DFT results

Compound  Symmetry  Functional  Result  experiment
Nb<sub>4</sub>Pt  C2/m, monoclinic  PBEsol  elastic Debye temperature 338.8 K  -
Ba2CoAuN  P4/mmm  PET-OMat-S (machine-learned potential)  formation energy -0.53 eV per atom  -
zinc telluride  -  AFQMC  bulk modulus 50 GPa  bulk modulus 51 GPa (cubic ZnS type, mean cation polyhedral modulus, equals crystal's by symmetry)
Ag<sub>4</sub>CoSn  C2/m, monoclinic  r2SCAN  density of states within about 0.2 eV of the Fermi level 0.332 states/eV per atom; spin polarisation near the Fermi level -14.54 %; largest spin moment on one atom 2.030 μB  -